{"formula": "α-GaN", "case": "complex of a Ge-for-Ga substitution and a Be-for-Ga substitution (GeGa–BeGa), charge 0, atom: Ge with 4 N at 1.86 to 1.91 Å, part of the defect", "xc": "PBEsol ΔSCF on r2SCAN geometries", "remark": "such values missed their lab check", "ΔEB(Ge 2p) relative to Ge_Ga (q = +1) [eV]": -0.49}